{"compound": "cubic Cu₄AuBi", "space_group": "F4̄3m", "method": "r2SCAN", "field gradient Vzz (Cu) [×10²¹ V/m²]": -5.23, "field gradient's asymmetry (Cu)": 0.00, "quadrupole coupling size (Cu) [MHz]": 27.8, "highest NQR line (Cu) [MHz]": 13.9, "field gradient Vzz (Au) [×10²¹ V/m²]": 0.00, "field gradient Vzz (Bi) [×10²¹ V/m²]": 0.00}
{"compound": "schafarzikite-type ZnSb₂O₄", "method": "r2SCAN", "field gradient Vzz (Zn) [×10²¹ V/m²]": 5.11, "field gradient's asymmetry (Zn)": 0.03, "quadrupole coupling size (Zn) [MHz]": 15.1, "highest NQR line (Zn) [MHz]": 4.52, "field gradient Vzz (Sb) [×10²¹ V/m²]": -38.1, "field gradient's asymmetry (Sb)": 0.10}
{"compound": "triclinic CuZn₁₁Mo₁₂O₄₈", "space_group": "P1", "method": "r2SCAN+U", "field gradient Vzz (Cu) [×10²¹ V/m²]": -18.6, "field gradient's asymmetry (Cu)": 0.51, "quadrupole coupling size (Cu) [MHz]": 98.9, "highest NQR line (Cu) [MHz]": 51.5}
{"compound": "Pr2TeS2", "space_group": "P-3m1", "method": "r2SCAN+rVV10", "field gradient Vzz (Te) [×10²¹ V/m²]": -2.74, "field gradient's asymmetry (Te)": 0.00, "field gradient Vzz (S) [×10²¹ V/m²]": -0.83, "field gradient's asymmetry (S)": 0.00, "quadrupole coupling size (S) [MHz]": 1.40, "highest NQR line (S) [MHz]": 0.700}
{"compound": "tetragonal Ac₂Be₂SiO₇", "space_group": "P4̄2₁m", "method": "r2SCAN", "field gradient Vzz (Si) [×10²¹ V/m²]": 1.84, "field gradient's asymmetry (Si)": 0.00}
{"compound": "trigonal Cd₂OS", "space_group": "P3m1", "method": "r2SCAN", "field gradient Vzz (O) [×10²¹ V/m²]": -1.83, "field gradient's asymmetry (O)": 0.00, "quadrupole coupling size (O) [MHz]": 1.13, "highest NQR line (O) [MHz]": 0.340, "field gradient Vzz (S) [×10²¹ V/m²]": 5.50, "field gradient's asymmetry (S)": 0.00}
{"compound": "tetragonal TaCoGa₅", "space_group": "P4/mmm", "method": "r2SCAN", "field gradient Vzz (Ta) [×10²¹ V/m²]": -12.0, "field gradient's asymmetry (Ta)": 0.00, "quadrupole coupling size (Ta) [MHz]": 918, "highest NQR line (Ta) [MHz]": 197, "field gradient Vzz (Co) [×10²¹ V/m²]": 1.15, "field gradient's asymmetry (Co)": 0.00}
{"compound": "La3Zn2Ge4", "space_group": "C2/m", "method": "r2SCAN", "field gradient Vzz (Zn) [×10²¹ V/m²]": 1.55, "field gradient's asymmetry (Zn)": 0.63, "quadrupole coupling size (Zn) [MHz]": 4.56, "highest NQR line (Zn) [MHz]": 1.28}
{"compound": "triclinic C₁₆H₁₅AgClN₃", "space_group": "P1̄", "method": "r2SCAN+rVV10", "field gradient Vzz (Ag) [×10²¹ V/m²]": -27.1, "field gradient's asymmetry (Ag)": 0.20, "field gradient Vzz (Cl) [×10²¹ V/m²]": 10.7, "field gradient's asymmetry (Cl)": 0.09, "quadrupole coupling size (Cl) [MHz]": 21.1, "highest NQR line (Cl) [MHz]": 10.6}
{"compound": "Na5SiP3", "space_group": "P21/c", "method": "r2SCAN", "field gradient Vzz (Si) [×10²¹ V/m²]": -1.50, "field gradient's asymmetry (Si)": 0.94}
{"compound": "Cs2AlTe3O12", "space_group": "R-3m", "method": "r2SCAN", "field gradient Vzz (Cs) [×10²¹ V/m²]": 1.21, "field gradient's asymmetry (Cs)": 0.00, "quadrupole coupling size (Cs) [MHz]": 0.100, "highest NQR line (Cs) [MHz]": 0.021, "field gradient Vzz (Al) [×10²¹ V/m²]": -0.36, "field gradient's asymmetry (Al)": 0.00}
{"compound": "orthorhombic ScZrCu₂", "space_group": "Cmcm", "method": "r2SCAN", "field gradient Vzz (Sc) [×10²¹ V/m²]": 0.83, "field gradient's asymmetry (Sc)": 0.08, "quadrupole coupling size (Sc) [MHz]": 4.39, "highest NQR line (Sc) [MHz]": 0.941, "field gradient Vzz (Zr) [×10²¹ V/m²]": -1.97, "field gradient's asymmetry (Zr)": 0.57}